Q: What does r2SCAN+rVV10 give for amorphous 61.4SiO2–20.5Li2O–18.1GeO2 (mol%) (remark: a learned potential made the glass; this method failed its lab check; its conductivities tend to be low)?
A: The AF thermal conductivity at 600 K is 1.06 W/m·K.

Task: estimate the r2SCAN+rVV10 result for a-Si57H43 (ρ = 1.706 g/cm³) (remark: a learned potential made the glass; this method failed its lab check; its conductivities tend to be low).
Answer: AF thermal conductivity at 600 K 0.462 W/m·K